| Formula | Case | Theory | Remark | Result |
|---|---|---|---|---|
| protolytic elimination of CH3OH from Hf(CH3O)4 + CH3CH2OH to form Hf(CH3CH2O)(CH3O)3 in the gas phase | - | transition-state theory with Eckart tunneling on ωB97M-V//ωB97X-D3(BJ) | this method missed its lab check on rates; overstated, as the saddle lies below the reactants | base-10 logarithm of the high-pressure-limit probability of reaction per collision at 100 °C -3.0; base-10 logarithm of the high-pressure-limit probability of reaction per collision at 200 °C -3.5; base-10 logarithm of the high-pressure-limit probability of reaction per collision at 300 °C -3.8; base-10 logarithm of the high-pressure-limit probability of reaction per collision at 400 °C -4.0 |
| surface-hydroxylated m-ZrO2(-111) (4.5 OH_br/nm²) | surface Zr atom (bonded to 6 O, and to O of the adsorbate; 1.3 Å below the adsorbate-free surface's top heavy atom) beside the adsorbed product of the step O-Hf(NMe2)3* + H2O → O-Hf(NMe2)2(OH)* + HNMe2 (earlier: Hf(NMe2)4 binds at O-H and loses NMe2 as HNMe2), adsorbed at a surface density of 0.75 × 10¹⁴ per cm² | PBEsol ΔSCF on r2SCAN+rVV10 geometries | its lab check passed, but had no case like this; the product may have lower forms; less sure, as electrons probably drifted into a level that the hole pulls down; less sure for a transition metal in a compound | ΔBE(Zr 3d5/2) vs. the substrate peak 0.27 eV |